atomic H adsorbed on Cu(100), with half a layer of Cl in fourfold hollows (c(2×2)), coverage 0.99 per nm² by rev-vdW-DF2 → d_min(H_ads-Cu_surf) 1.81 angstrom